Calculations on vanadium replacing Si in monoclinic SiS2 (P21/c) (site fraction 1/12) with r2SCAN+D3(BJ) yield an a of 6.241 angstrom, a unit-cell parameter b of 7.726 angstrom, a lattice parameter c of 5.904 angstrom, a mean distance between the dopant and its 4 nearest neighbours of 2.213 angstrom and a lattice volume change on a per-atom basis of 0.357 %. Calculations on As replacing Te (site 6 of 6) in triclinic Zn2Cd5STe6 (P1) (site fraction 1/12) with r2SCAN yield an a of 4.411 angstrom, a unit-cell parameter b of 7.676 angstrom, a lattice parameter c of 13.48 angstrom, a mean distance between the dopant and its 4 nearest neighbours of 2.511 angstrom and a lattice volume change on a per-atom basis of -1.843 %.